First-principles data

## LiAg4 in #71
GGA-PBEsol results
minimum optical phonon frequency ω_min at the Γ point (imaginary modes negative): 49.72 cm-1

## CoRu8 in #139
MACE-MPA-0 (machine-learned potential) results
minimum optical phonon frequency ω_min at the Γ point (imaginary modes negative): 132.9 cm-1

## Ta2Mn2FeAl in #63
PET-OMat-S (machine-learned potential) results
minimum optical phonon frequency ω_min at the Γ point (imaginary modes negative): 58.25 cm-1

## Cd4N3 in I4/mmm
SevenNet-l3i5 (machine-learned potential) results
minimum optical phonon frequency ω_min at the Γ point (imaginary modes negative): 55.28 cm-1

## YPdMn in #51
PET-OMat-S (machine-learned potential) results
remark: not the ground state; doubtful: it relaxed to a cell whose proportions differ from the given one's by over 8%
minimum optical phonon frequency ω_min at the Γ point (imaginary modes negative): 63.92 cm-1

## CaMn3SiGe3O12 in #148
GGA-PBEsol results
remark: not the ground state
minimum optical phonon frequency ω_min at the Γ point (imaginary modes negative): -86.91 cm-1

## Ca2Ir4InSi3 in #115
HSE results
minimum optical phonon frequency ω_min at the Γ point (imaginary modes negative): 58.43 cm-1

## MgGe2O5 in #2
MACE-MPA-0 (machine-learned potential) results
minimum optical phonon frequency ω_min at the Γ point (imaginary modes negative): 137.3 cm-1

## Zn5Cu in #123
GGA-PBEsol results
minimum optical phonon frequency ω_min at the Γ point (imaginary modes negative): 60.87 cm-1

## Be3ZnS3Te in #6
MACE-MPA-0 (machine-learned potential) results
minimum optical phonon frequency ω_min at the Γ point (imaginary modes negative): 76.09 cm-1

## TiAu2Al in #123
GGA-PBEsol results
minimum optical phonon frequency ω_min at the Γ point (imaginary modes negative): 61.97 cm-1

## Mn3Pt12Cu in P4/mmm
GGA-PBEsol results
minimum optical phonon frequency ω_min at the Γ point (imaginary modes negative): 49.79 cm-1

## AlGa3Sb2As2 in #160
GGA-PBEsol results
minimum optical phonon frequency ω_min at the Γ point (imaginary modes negative): 35.87 cm-1

## PbAuF5 in #2
GGA-PBEsol results
minimum optical phonon frequency ω_min at the Γ point (imaginary modes negative): -59.64 cm-1

## Cu2NiSn in P4/mmm
r²SCAN results
minimum optical phonon frequency ω_min at the Γ point (imaginary modes negative): 122.5 cm-1

## Cs2Li2HfS4 in C222
PET-MAD-S 1.6 (machine-learned potential) results
minimum optical phonon frequency ω_min at the Γ point (imaginary modes negative): 25.09 cm-1

## Fe3Co4Ge in #123
PET-OMat-S (machine-learned potential) results
minimum optical phonon frequency ω_min at the Γ point (imaginary modes negative): 124.1 cm-1

## Mg2NaAlTe4 in I-42m
GGA-PBEsol results
minimum optical phonon frequency ω_min at the Γ point (imaginary modes negative): 38.92 cm-1

## MgAu5Sn in #123
HSE results
minimum optical phonon frequency ω_min at the Γ point (imaginary modes negative): 50.24 cm-1

## Fe5Ga2Ge in #139
SevenNet-0 (machine-learned potential) results
minimum optical phonon frequency ω_min at the Γ point (imaginary modes negative): 16.49 cm-1

## MnNbGaC in #187
PET-OMat-S (machine-learned potential) results
minimum optical phonon frequency ω_min at the Γ point (imaginary modes negative): 84.69 cm-1

## Cs2MgCdP2 in #115
PET-OMat-S (machine-learned potential) results
minimum optical phonon frequency ω_min at the Γ point (imaginary modes negative): 52.86 cm-1

## Y3ScBi4O12 in #6
MACE-MPA-0 (machine-learned potential) results
minimum optical phonon frequency ω_min at the Γ point (imaginary modes negative): -70.80 cm-1

## germanium in #206
LDA results
minimum optical phonon frequency ω_min at the Γ point (imaginary modes negative): 75.36 cm-1